Calculated properties

Task: estimate the harmonic transition-state theory on r2SCAN+rVV10//rev-vdW-DF2 result for the reaction Al(acac)(CH3)* → Al(acac)* + CH3* on Mo(321) (acac: acetylacetonate) (remark: the same calculation in rev-vdW-DF2 missed its lab check on barriers).
Answer: log10 of the forward rate constant in s⁻¹ (200 °C) 10.8, log10 of the forward rate constant in s⁻¹ (300 °C) 11.1, log10 of the forward rate constant in s⁻¹ (400 °C) 11.4 and log10 of the backward rate constant in s⁻¹ (300 °C, per site at unit coverages) 5.1

Task: estimate the harmonic transition-state theory on r2SCAN+rVV10//rev-vdW-DF2 result for the reaction CH2OH* → CH2* + OH* on Ru(10-11) (remark: the same calculation in rev-vdW-DF2 missed its lab check on barriers).
Answer: log10 of the forward rate constant in s⁻¹ (200 °C) 8.6, log10 of the forward rate constant in s⁻¹ (300 °C) 9.4, log10 of the forward rate constant in s⁻¹ (400 °C) 9.9 and log10 of the backward rate constant in s⁻¹ (300 °C, per site at unit coverages) -3.2